{"formula": "Sr6TeSe2I6", "sg": "C2/m", "xc": "rev-vdW-DF2", "alloy formation enthalpy from the R3̄m parent compounds Sr₂TeI₂ and Sr₂SeI₂ [meV per atom]": 4.602}
{"formula": "Sr₆Te₂SeI₆", "sg": "C2/m", "xc": "rMS-RPBEl", "remark": "doubtful: it includes the strain energy of another functional's geometry", "alloy formation enthalpy from the R3̄m parent compounds Sr₂TeI₂ and Sr₂SeI₂ [meV per atom]": 4.405}